Computed values

formula	space group	system	functional	result
negatively charged NV center with a back carbon atom in cubic SiC strained by (−1%, −1.6%, +0.5%)	-	-	r²SCAN with broken-symmetry determinants	E(S=0) − E(S=1) 0.12 eV
ScRhSi	Pnma	(101) facet	r²SCAN	specific surface energy 1.65 J m-2
Ga2AsSb on +0.6%-strained InAs (cation first)	-	-	GGA-PBEsol	magnitude of the barrier strain 4.04 %
Cs2PdPt2S4	Fmmm	-	r²SCAN	enthalpy of formation -0.90 eV/atom